Simulation summary

1. InSn3 (space group I4/mmm): r2SCAN (remark: doubtful) energy of mixing from In and Sn in the I4/mmm structure 0.457 meV/atom